First-principles data

| Crystal | Case | Functional | Remark | Reaction energy ΔE for taking up the ligand [eV] |
|---|---|---|---|---|
| clean wurtzite ZnO(101̄0) surface | reaction Zn* + Hacac(g) → Zn(acac)* + H* (on O) at a top Zn atom (originally bonded to 3 O), cell area 1.34 nm² | RPBE//r2SCAN+rVV10 | not checked against measurements | -1.08 |